Crystal; Space group; Method; Result
MgMoO4·H2O; P-1; HSE06; calculated smallest direct gap 5.81 eV
SrCaBeN2; P4/mmm; HSE06; calculated smallest direct gap 1.74 eV
defect chalcopyrite HgGa2Se4; -; r²SCAN; average volume per atom 26.1 Å³/atom
ordered RbMg0.5Cd0.5I3; Fm-3m; an optimally tuned hybrid (PBE-based, with a spin-orbit correction); calculated difference between the minimum direct gap and the fundamental gap with the optimally tuned hybrid functional 0.00 eV
ScTaCN; P4/nmm; r2SCAN+rVV10, from the Fermi surface; average Drude plasma frequency 4.93 eV
Mg3Sb2; P-3m1; r2SCAN, of the electrons alone, at long wavelengths; "refractive index 3.360; birefringence 0.210"
La2Rh3Si5; Ibam; PBEsol, at 300 K with vibrations; PBEsol volume at 300 K including vibrational effects 17.25 Å³/atom
ThIr3B2; P6/mmm; r²SCAN; "solar absorptance of a flat surface 43 %; −ε1/ε2 at 633 nm 0.00; R(633 nm) 57 %; light transmittance τv of a layer of thickness 10 nm under daylight illumination 25 %; reflectance contrast between polarisations at 633 nm 28 points; avg. imaginary dielectric constant from band-to-band transitions (800–2500 nm) 23.9"